Simulation summary

1. reaction [Cr(H₂O)₆]³⁺ + SO₄²⁻ ⇌ [Cr(SO₄)(H₂O)₅]⁺ + H₂O in aqueous solution, ligand, in any protonation state: sulfate: ωB97M-V/SMD//B3LYP-D4 with no outer waters (remark: this method missed its lab check; the method's mean absolute error on like measurements is 8.1 log units) lg K for complex formation at 25 °C 18.6, standard reaction Gibbs energy at 25 °C -106.0 kJ/mol
2. the aqueous equilibrium [Ce(H2O)8]³⁺ + SO4²⁻ ⇌ [Ce(SO4)(H2O)7]⁺ + H2O, ligand, in any protonation state: sulfate: r2SCAN-D4/SMD//B3LYP-D4 with 12 explicit outer waters (remark: the same calculation in ωB97M-V/SMD missed its lab check; the method's mean absolute error on like measurements is 1.9 log units; Ce's f orbital was held fixed, which can move it by several kJ/mol) lg K for complex formation at 25 °C 6.0
3. [Ga(H₂O)₆]3+ + C₂H₄NO₂- = [Ga(C₂H₄NO₂)(H₂O)₄]2+ + 2 H₂O (aqueous), ligand, in any protonation state: acetohydroxamate: r2SCAN-D4/SMD//B3LYP-D4 with no outer waters (remark: the same calculation in ωB97M-V/SMD missed its lab check; the method's mean absolute error on like measurements is 8.8 log units) lg K for complex formation at 25 °C 26.6
4. reaction [AlF₂(H₂O)₄]⁺ + F⁻ ⇌ [AlF₃(H₂O)₃] + H₂O in aqueous solution: r2SCAN-D4/SMD//B3LYP-D4 with 12 explicit outer waters (remark: the same calculation in ωB97M-V/SMD missed its lab check; the method's mean absolute error on like measurements is 1.9 log units) lg K for complex formation at 25 °C 3.8
5. [Ga(NH₃)₄(H₂O)₂]³⁺ + NH₃ ⇌ [Ga(NH₃)₅(H₂O)]³⁺ + H₂O in water: LC-ωPBE-D3(BJ)/SMD//B3LYP-D4 with no outer waters (remark: the same calculation in ωB97M-V/SMD missed its lab check; the method's mean absolute error on like measurements is 8.8 log units) lg K for complex formation at 25 °C 6.1
6. reaction [Fe(CN)₂(H₂O)₄] + CN⁻ ⇌ [Fe(CN)₃(H₂O)₃]⁻ + H₂O in aqueous solution, ligand, in any protonation state: cyanide: r2SCAN-D4/SMD//B3LYP-D4 with no outer waters (remark: the same calculation in ωB97M-V/SMD missed its lab check; the method's mean absolute error on like measurements is 8.8 log units; a species may have a lower form) lg K for complex formation at 25 °C 6.7
7. reaction of [Cd(H₂O)₇]²⁺ with H₃SiO₄⁻ in water to give [Cd(H₃SiO₄)(H₂O)₅]⁺ and 2 H₂O, ligand, in any protonation state: silicate: PBE0-D3(BJ)/SMD//B3LYP-D4 with no outer waters (remark: the same calculation in ωB97M-V/SMD missed its lab check; the method's mean absolute error on like measurements is 8.8 log units) lg K for complex formation at 25 °C 10.6
8. binding of Cl⁻ to [AgCl(H₂O)₂] in water to give [AgCl₂]⁻ and 2 H₂O: LC-ωPBE-D3(BJ)/SMD//B3LYP-D4 with no outer waters (remark: the same calculation in ωB97M-V/SMD missed its lab check; the method's mean absolute error on like measurements is 8.8 log units) lg K for complex formation at 25 °C 11.9
9. the aqueous equilibrium [Ni(H2O)6]²⁺ + C6H5O⁻ ⇌ [Ni(C6H5O)(H2O)5]⁺ + H2O, ligand, in any protonation state: phenolate: r2SCAN-D4/SMD//B3LYP-D4 with 12 explicit outer waters (remark: the same calculation in ωB97M-V/SMD missed its lab check; the method's mean absolute error on like measurements is 1.9 log units) lg K for complex formation at 25 °C 4.7
10. formation of [CeCl₂(H₂O)₆]²⁺ from [CeCl(H₂O)₇]³⁺ and Cl⁻ in aqueous solution with release of H₂O: LC-ωPBE-D3(BJ)/SMD//B3LYP-D4 with no outer waters (remark: the same calculation in ωB97M-V/SMD missed its lab check; the method's mean absolute error on like measurements is 8.8 log units) lg K for complex formation at 25 °C 10.8
11. [In(H₂O)₆]³⁺ + N₂H₄ ⇌ [In(N₂H₅)(OH)(H₂O)₄]³⁺ + H₂O in water, ligand, in any protonation state: hydrazine: ωB97M-V/SMD//B3LYP-D4 with 12 explicit outer waters plus a DLPNO-CCSD(T) correction found without them (remark: the same calculation in ωB97M-V/SMD missed its lab check; the method's mean absolute error on like measurements is 2.3 log units) lg K for complex formation at 25 °C 2.3
12. [Ga(H₂O)₆]³⁺ + C₂H₄N₄ ⇌ [Ga(C₂H₄N₄)(H₂O)₅]³⁺ + H₂O in water, ligand, in any protonation state: 3-amino-1,2,4-triazole: r2SCAN-D4/SMD//B3LYP-D4 with no outer waters (remark: the same calculation in ωB97M-V/SMD missed its lab check; the method's mean absolute error on like measurements is 8.8 log units) lg K for complex formation at 25 °C 3.2
13. [Ga(H₂O)₆]³⁺(aq) + C₃H₂O₄²⁻(aq) ⇌ [Ga(C₃H₂O₄)(H₂O)₄]⁺(aq) + 2 H₂O, ligand, in any protonation state: malonate: PBE0-D3(BJ)/SMD//B3LYP-D4 with no outer waters (remark: the same calculation in ωB97M-V/SMD missed its lab check; the method's mean absolute error on like measurements is 8.8 log units) lg K for complex formation at 25 °C 25.2
14. aqueous-phase ligand exchange between [MoF₆(H₂O)] and F⁻ yielding [MoF₇]⁻ + H₂O: ωB97M-V/C-PCM//B3LYP-D4 with no outer waters (remark: the same calculation in ωB97M-V/SMD missed its lab check) lg K for complex formation at 25 °C 24.6
15. the aqueous equilibrium [Ce(H2O)8]³⁺ + HO2⁻ ⇌ [Ce(HO2)(H2O)6]²⁺ + 2 H2O, ligand, in any protonation state: peroxide: ωB97M-V/SMD//B3LYP-D4 with no outer waters (remark: this method missed its lab check; the method's mean absolute error on like measurements is 8.1 log units) lg K for complex formation at 25 °C 13.5, standard reaction Gibbs energy at 25 °C -77.3 kJ/mol
16. aqueous equilibrium [Bi(H2O)8]³⁺ + C6H5O7³⁻ ⇌ [Bi(C6H5O7)(H2O)4] + 4 H2O, ligand, in any protonation state: citrate: r2SCAN-D4/SMD//B3LYP-D4 with 12 explicit outer waters (remark: the same calculation in ωB97M-V/SMD missed its lab check; the method's mean absolute error on like measurements is 1.9 log units) lg K for complex formation at 25 °C 19.0
17. reaction of [Ga(C₂H₄NO₂)(H₂O)₄]²⁺ with C₂H₄NO₂⁻ in water to give [Ga(C₂H₄NO₂)₂(H₂O)₂]⁺ and 2 H₂O, ligand, in any protonation state: glycinate: ωB97M-V/C-PCM//B3LYP-D4 with no outer waters (remark: the same calculation in ωB97M-V/SMD missed its lab check) lg K for complex formation at 25 °C 27.7
18. aqueous complexation of [Pb(H₂O)₆]²⁺ by C₃H₄N₂ yielding [Pb(C₃H₄N₂)(H₂O)₄]²⁺ + 2 H₂O, ligand, in any protonation state: pyrazole: r2SCAN-D4/SMD//B3LYP-D4 with no outer waters (remark: the same calculation in ωB97M-V/SMD missed its lab check; the method's mean absolute error on like measurements is 8.8 log units) lg K for complex formation at 25 °C -0.6
19. aqueous-phase ligand exchange between [AuI(H₂O)] and I⁻ yielding [AuI₂]⁻ + H₂O: ωB97M-V/SMD//B3LYP-D4 with no outer waters (remark: this method missed its lab check; the method's mean absolute error on like measurements is 8.1 log units) lg K for complex formation at 25 °C 14.1, standard reaction Gibbs energy at 25 °C -80.5 kJ/mol
20. reaction [Cu(H₂O)₆]²⁺ + C₂H₃O₂⁻ ⇌ [Cu(C₂H₃O₂)(H₂O)₅]⁺ + H₂O in aqueous solution, ligand, in any protonation state: acetate: ωB97M-V/SMD//B3LYP-D4 with no outer waters (remark: this method missed its lab check; the method's mean absolute error on like measurements is 8.1 log units) lg K for complex formation at 25 °C 10.2, standard reaction Gibbs energy at 25 °C -58.3 kJ/mol
21. the aqueous equilibrium [Ag(H2O)4]⁺ + C3H3N2⁻ ⇌ [Ag(C3H4N2)(OH)] + 3 H2O, ligand, in any protonation state: imidazole: r2SCAN-D4/SMD//B3LYP-D4 with 12 explicit outer waters (remark: the same calculation in ωB97M-V/SMD missed its lab check; the method's mean absolute error on like measurements is 1.9 log units) lg K for complex formation at 25 °C 8.5
22. reaction of [Co(H₂O)₆]²⁺ with C₆H₄NO₂⁻ in water to give [Co(C₆H₄NO₂)(H₂O)₄]⁺ and 2 H₂O, ligand, in any protonation state: picolinate: ωB97M-V/SMD//B3LYP-D4 with 12 explicit outer waters (remark: this method missed its lab check; the method's mean absolute error on like measurements is 1.8 log units) lg K for complex formation at 25 °C 10.3, standard reaction Gibbs energy at 25 °C -58.6 kJ/mol
23. the aqueous equilibrium [Co(NH3)2(H2O)4]²⁺ + NH3 ⇌ [Co(NH3)3(H2O)3]²⁺ + H2O: ωB97M-V/SMD//B3LYP-D4 with no outer waters (remark: this method missed its lab check; the method's mean absolute error on like measurements is 8.1 log units) lg K for complex formation at 25 °C 3.6, standard reaction Gibbs energy at 25 °C -20.8 kJ/mol
24. reaction [Cu(H₂O)₆]²⁺ + C₇H₅O₂⁻ ⇌ [Cu(C₇H₅O₂)(H₂O)₅]⁺ + H₂O in aqueous solution, ligand, in any protonation state: benzoate: PBE0-D3(BJ)/SMD//B3LYP-D4 with 12 explicit outer waters (remark: the same calculation in ωB97M-V/SMD missed its lab check; the method's mean absolute error on like measurements is 2.2 log units) lg K for complex formation at 25 °C 6.9